DFT results

DFT (PBEsol) gives Y3Ge6N11 (P4bm) (+1% biaxial strain in the (001) plane) a unit-cell edge length a of 10.33 Å, a unit cell dimension c of 5.090 Å, a density of 5.233 g/cm^3, a ⟨d$_{NN}$⟩ of 1.904 Å, a smallest first-neighbour distance of nitrogen of 1.784 Å and a longest N bond length in the first coordination shell of 1.870 Å.